- orthorhombic CoGe2Hf3 in Pnma: DFT-PBEsol bulk elastic modulus 146 GPa
- monoclinic GaInLu2O6 in C2/m: TM computed band gap Eg 2.97 eV
- CaH2PbO2Br2 in Cm, (010) surface, 7.8 Å film: HSEsol computed band gap Eg 4.34 eV
- Ag5Cu in Cm, (010) surface, 7.1 Å film: MEAM (force field) surface energy σ 0.95 J/m^2
- monoclinic AlCo2Cu12Pt in C2/m, neutral Al-on-Co antisite defect, 32-atom supercell, referenced to the pure elements: DFT-PBEsol defect formation enthalpy ΔHf -1.53 eV
- trigonal Cl6CrNaTl2 in P-3m1: PBEsol+DMFT largest persistent d-electron local moment in the paramagnet 3.054 μ_B, largest unscreened (instantaneous) d-shell local moment 3.214 μ_B
- orthorhombic FePt2V in Pmmn: DFT-PBEsol (remark: doubtful) frequency of the lowest Γ-point optical mode (negative values denote imaginary frequencies) 95.28 cm-1
- tetragonal BaPSc in P4/nmm, neutral vacancy on the Sc sublattice, cell size N_atoms = 24: DFT-r2SCAN density of states N(E) averaged over approximately EF ± 0.4 eV 0.877 states/eV per atom
- Hf2S2Se4Ti, 2D sheet: r²SCAN+rVV10+SOC EA 5.43 eV
- (10-11)-oriented trigonal Ta2W surface in P-3m1, 9.2 Å thin film: optB88-vdW density of states N(E) averaged over approximately EF ± 0.2 eV 1.046 states/eV per atom
- (0 1 0)-oriented orthorhombic AuCa2Pt surface in Amm2, 3.9 Å thin film: r²SCAN+D3(BJ)-ATM surface energy σ 0.98 J/m^2
- tetragonal MgPt6Sn in P4/mmm, neutral vacancy on the Pt sublattice (next to 4 Mg and 8 Pt), 32-atom supercell, referenced to the pure elements: r²SCAN+rVV10 defect formation enthalpy ΔHf 2.25 eV
- Bi2Se3 in P21/m, (100) surface, 21.7 Å film: optB86b-vdW computed band gap Eg 1.05 eV; vs measured: bulk Bi2Se3 (phase not stated): band gap 0.3 eV (bulk, approximate)
- hexagonal Al3Li2NiZr3 in P-62m: TASK density of states N(E) averaged over approximately EF ± 0.4 eV 0.446 states/eV per atom
- ZrAuIn in P-62m, (10-10) surface, 6.2 Å film: DFT-HSE06 work function φ 3.98 eV
- CaScCu2Ge2 in P-3m1, neutral Sc vacancy, 24-atom cell: r²SCAN+SOC density of states N(E) averaged over approximately EF ± 0.4 eV 0.339 states/eV per atom